Calculated properties

MACE-MPA-0 (machine-learned potential) run on Co4HfNbSi4 in Cmmm, no. 65 finished: volume = 13.0 Å3/atom
DFT-PBEsol run on Sc3Al2BN6 in Cm finished: volume = 11.9 Å3/atom